DFT results

Bi2Hg4TaCl2F10 (P1, #1) by a learned potential, on a structure that the potential relaxed and DFT didn't => volume of the MLFF-optimized structure without DFT optimization 21.08 Å³ per atom, MLIP formation energy (MLIP-relaxed structure, no DFT relaxation) -1.980 eV per atom, machine-learned force field energy above the hull of competing phases (MLFF-optimised geometry, not optimised by DFT) 49 meV per atom